Calculated properties

According to LDA, a neutral Si vacancy (site 2 of 2) in SnSi2Ge3 (P63mc) (36-atom cell) has a net spin moment of the cell of 0.000 μB and a largest spin moment on one atom of 0.000 μB.

According to PBEsol+SOC, the (100) face of GdOs$_{2}$Si$_{2}$ (No. 139) (4.1 Å thick) has a density of states within about 0.2 eV of the Fermi level of 0.931 states/eV per atom, a largest spin moment on one atom of 6.697 μB and a largest orbital moment on one atom, in size of 0.095 μB.